Simulation summary

SnPb2S3 (space group Immm), initial space group Imm2
functional: HSE06 hybrid DFT
remark: doubtful: the cell's symmetry or starting geometry may have kept it from a lower structure
energy relative to the Immm structure: 0.00 meV/atom